DFT results

crystal & symmetry & method & bulk modulus K [GPa] \\
\hline
Al3Si & Pm-3m & r2SCAN & 88 \\
Ta-Be-Zn compound TaBeZn & Imma & r2SCAN & 175 \\
FeCo$_{14}$Ge (iron cobalt germanide) & P4/mmm & r2SCAN & 196 \\
Ba$_{6}$In$_{7}$O$_{16}$ (barium indium oxide) & I$\bar{4}$3d & r2SCAN & 65 \\
La2Hf2O7 & P21/c & r2SCAN & 88 \\
BaNi$_{3}$Si$_{2}$ (barium nickel silicide) & C2/m & r2SCAN & 67 \\
La-Hf-Bi compound La$_{3}$HfBi$_{5}$ & P6$_{3}$/mcm & r2SCAN+rVV10 & 61 \\
Sr$_{6}$P$_{3}$N & R$\bar{3}$c & r2SCAN & 36 \\
Cu$_{2}$HgSiTe$_{2}$Se$_{2}$ & P1 & r2SCAN & 58 \\
ScGeSe & P4/nmm & r2SCAN & 84 \\
Y$_{2}$FeGe$_{4}$ (yttrium iron germanide) & P2$_{1}$ & r2SCAN & 85 \\
Cu$_{4}$ZrTe$_{4}$ (copper zirconium telluride) & I$\bar{4}$2m & r2SCAN+rVV10 & 60 \\